Calculated properties

Q: What does MACE-MPA-0 (machine-learned potential) give for Ga2 Mg1 P2 (R-3m) (at the lattice parameters of MgGa2As2) (remark: without LO-TO splitting)?
A: The highest zone-center phonon is 262 cm⁻¹.

Task: estimate the DFT-PBEsol result for paraelectric LiNbO3 (R-3c) (-4.5% biaxial strain in the (0001) plane).
Answer: computed smallest direct gap 2.686 eV
When unstrained LiNbO3 (R3c) is measured, the smallest direct gap is 4.3 eV (single crystal, 298 K, direct transition).

Task: estimate the PET-OMat-S+D3(BJ) (machine-learned potential) result for Ba2ZrPbO6 (P4/mmm) (+1% uniaxial strain along [110]).
Answer: energy relative to the unstrained cell 0.930 meV/atom and uniaxial stress, positive in tension 1.906 GPa

Task: estimate the r2SCAN+rVV10 result for ordered PbZr0.5Ti0.5O3 (R3m) (remark: doubtful: it includes the strain energy of another functional's geometry).
Answer: formation energy -2.7 eV per atom

Q: What does DFT-PBE give for LaLuO3 (lanthanum lutetium oxide) (P3m1) (remark: doubtful)?
A: The hole mass (harmonic mean over directions) is 2.170 m_e.

Q: What does vdW-DF2 give for Pt1 Se4 Sn1 (P2/m) (at the lattice parameters of TiPtSe4)?
A: The computed smallest direct gap is 0.661 eV.

Q: What does DFT-PBE give for La2MnAlO6 (P4/mmm) (at 4 GPa)?
A: The magnetic moment is 0.4 μB per atom.

Task: estimate the DFT-HSE06 result for CuAu-ordered GaSb0.5As0.5 ((001) plane strained biaxially by +1%, remaining dimensions unchanged).
Answer: computed smallest direct gap 0.282 eV
Measurements on unstrained GaSb0.5As0.5 (alloy, F-43m) find a band gap of 0.81 eV.